{"compound": "C14 Laves phase NbFe2", "space_group": "P63/mmc", "system": "+2.25% shear strain between [0001] and [1-100]", "method": "DFT (PBE)", "average DOS within approximately ±0.4 eV of the Fermi level [states/eV per atom]": 1.365, "degree of spin polarisation around E_F [%]": -5.46, "maximum spin magnetic moment on a single atom [μB]": 1.396, "strain energy E_s [meV/atom]": 1.582, "shear stress component [GPa]": 1.732}
{"compound": "Al₆C₃O₂", "space_group": "R3̄m, #166", "system": "fixed Al₆C₃N₂ cell", "method": "DFT (PBE)", "average DOS within approximately ±0.4 eV of the Fermi level [states/eV per atom]": 0.217}
{"compound": "Mn5Si3", "space_group": "P63/mcm", "system": "on the lattice of Nb5Si3", "method": "optB86b-vdW", "remark": "doubtful: the average over energy may be far from the value at the Fermi level itself, and can even change the other way", "average DOS within approximately ±0.4 eV of the Fermi level [states/eV per atom]": 0.761}
{"compound": "WTi3O8", "space_group": "C222", "system": "+3% biaxial strain in the (010) plane", "method": "DFT (PBEsol)", "remark": "doubtful: the average over energy may be far from the value at the Fermi level itself, and can even change the other way", "average DOS within approximately ±0.4 eV of the Fermi level [states/eV per atom]": 0.493, "degree of spin polarisation around E_F [%]": 17.42}
{"compound": "TaWSe₄", "space_group": "C2/m, #12", "system": "(100) biaxial strain, ε_∥ = +3%, ε_⊥ = 0", "method": "PBE+D3(BJ)", "remark": "doubtful", "average DOS within approximately ±0.4 eV of the Fermi level [states/eV per atom]": 0.452}
{"compound": "Hf₂NbN₃", "space_group": "Cmcm, #63", "method": "r²SCAN+rVV10", "average DOS within approximately ±0.4 eV of the Fermi level [states/eV per atom]": 0.363}
{"compound": "Nb₂Mo₂S₃Se₅", "space_group": "P3m1, #156", "method": "WC", "remark": "doubtful", "average DOS within approximately ±0.4 eV of the Fermi level [states/eV per atom]": 0.374}
{"compound": "Ge₂GaSb₃Te₄Se₄", "space_group": "Cm, #8", "method": "DFT (PBEsol)", "average DOS within approximately ±0.4 eV of the Fermi level [states/eV per atom]": 0.314}
{"compound": "TiNb₇N₈", "space_group": "Pmmm, #47", "method": "DFT (PBE)", "average DOS within approximately ±0.4 eV of the Fermi level [states/eV per atom]": 0.469}
{"compound": "Ga₄GeTe₇", "space_group": "P3̄m1, #164", "method": "rev-vdW-DF2", "average DOS within approximately ±0.4 eV of the Fermi level [states/eV per atom]": 0.464}
{"compound": "RbAu₄Al₆", "space_group": "P6̄m2, #187", "system": "fixed RbAu₄In₆ cell", "method": "DFT (r2SCAN)", "average DOS within approximately ±0.4 eV of the Fermi level [states/eV per atom]": 0.329}
{"compound": "V₂Al₅", "space_group": "P4/mbm, #127", "system": "+1% uniaxial strain parallel to [100]", "method": "DFT (PBEsol)", "average DOS within approximately ±0.4 eV of the Fermi level [states/eV per atom]": 0.607, "strain energy E_s [meV/atom]": 1.074, "σ (uniaxial, tension positive) [GPa]": 2.139}
{"compound": "CoAg", "space_group": "P6₃/mmc, #194", "system": "spin-unpolarized", "method": "PW91+SOC", "remark": "doubtful", "average DOS within approximately ±0.4 eV of the Fermi level [states/eV per atom]": 2.009}
{"compound": "WReS₂Se₂", "space_group": "P3̄m1, #164", "method": "LDA (VWN)", "average DOS within approximately ±0.4 eV of the Fermi level [states/eV per atom]": 0.434}
{"compound": "HfZr₂NbS₈", "space_group": "Pmm2, #25", "method": "DFT (PBEsol)", "average DOS within approximately ±0.4 eV of the Fermi level [states/eV per atom]": 0.225}
{"compound": "Pb₂HgSe₃", "space_group": "P3̄m1, #164", "method": "SCAN", "average DOS within approximately ±0.4 eV of the Fermi level [states/eV per atom]": 0.566}
{"compound": "WS₃", "space_group": "P6/mmm, #191", "method": "r²SCAN+rVV10", "average DOS within approximately ±0.4 eV of the Fermi level [states/eV per atom]": 0.500}
{"compound": "B2NSb", "space_group": "P3m1", "method": "DFT-LDA", "average DOS within approximately ±0.4 eV of the Fermi level [states/eV per atom]": 0.222}
{"compound": "Si₆CGe₅", "space_group": "P3m1, #156", "method": "DFT (r2SCAN)", "average DOS within approximately ±0.4 eV of the Fermi level [states/eV per atom]": 0.063}
{"compound": "Sn₅MgSe₆", "space_group": "P4mm, #99", "method": "DFT-LDA", "average DOS within approximately ±0.4 eV of the Fermi level [states/eV per atom]": 0.257}
{"compound": "AlGaNAs", "space_group": "P1", "system": "Cm order with 67% unlike pairs", "method": "r²SCAN+rVV10", "average DOS within approximately ±0.4 eV of the Fermi level [states/eV per atom]": 0.103}
{"compound": "TiVCo2Si2", "space_group": "Pmc21", "system": "+2.4% uniaxial strain along [001]", "method": "vdW-DF-cx", "average DOS within approximately ±0.4 eV of the Fermi level [states/eV per atom]": 0.772}
{"compound": "BaZrCo₂Zn₈", "space_group": "P6̄m2, #187", "system": "spin-unpolarized", "method": "DFT (PBE)", "average DOS within approximately ±0.4 eV of the Fermi level [states/eV per atom]": 0.817, "total energy with respect to the ferromagnetically initialised solution [meV per Co atom]": 28.08}
{"compound": "In₃B₅N₈", "space_group": "P3m1, #156", "method": "PBE+D3(BJ)", "average DOS within approximately ±0.4 eV of the Fermi level [states/eV per atom]": 0.254}